DFT results

the study of a defect (r²SCAN+rVV10, against HSE06's band edges) run on platinum(IV) sulfide (P-3m1, no. 164), F at an interstitial site (F(i)) finished: formation energy of the defect with the Fermi level at mid-gap, under growth conditions that favour it = 1.82 eV, ΔE_f of the interstitial (E_F at mid-gap, μ of the pure element) = -0.42 eV
r2SCAN meta-GGA run on CsCl-type RuGa finished: volumetric mass density = 10.52 g/cc, cohesive energy E_c = 4.88 eV atom⁻¹, DOS at the Fermi level = 0.881 per eV per atom
RPA, on RPBE's structures run on zirconium aluminum silicide Zr2AlSi (Amm2, no. 38), (001) surface plane, sites: 1 finished: E_ads(H) from the RPA = -0.54 eV
RPBE run on Ta3C2 (P-3m1), (01-17) surface finished: DFT-RPBE adsorption energy E_ads of H = -1.10 eV, DFT-RPBE OH adsorption energy = -1.822 eV, E_ads(H) − E_ads(OH) (RPBE) = 0.72 eV